Calculated properties

compound  space group  theory  result
europium iridium silicide (EuIrSi₃)  #107  PBE  modulus of elasticity in shear 59.7 GPa; elastic modulus (E) 153 GPa
potassium titanium selenide (K₄TiSe₄)  #82  PBE  cell volume per atom 41.2 A^3/atom